Simulation summary

According to HSE06, an O-vacancy defect with NH added, near the a-La2O3/a-SiO2 heterointerface (1.8 angstroms inside the La2O3 (amorphous) from interface 1) (remark: one site in one model; a metastable level; the passivant doesn't stay bonded at the defect; includes a wider rearrangement of the stack; an unsure charge correction; this method missed its lab check) has a transition level above valence band of amorphous La2O3 (+6/+5) of 2.15 eV, a transition level above valence band of amorphous La2O3 (+5/+4) of 1.81 eV, a transition level above valence band of amorphous La2O3 (+4/+3) of 2.38 eV, a transition level above valence band of amorphous La2O3 (+3/+2) of 2.41 eV and a transition level above valence band of amorphous La2O3 (+2/+1) of 3.22 eV.